| Compound | Space group | System | Functional | Result |
|---|---|---|---|---|
| Ba2PbB6O12 | R-3c | (10-110) slab | band alignment in G0W0 (on r2SCAN's bands) | ionisation energy by G0W0 7.16 eV; electron affinity by G0W0 0.48 eV |
| LiNbF6 | R-3 | (01-12) surface | band alignment in G0W0 (on r2SCAN's bands) | ionisation energy by G0W0 13.09 eV; electron affinity by G0W0 at the most stable face 3.26 eV |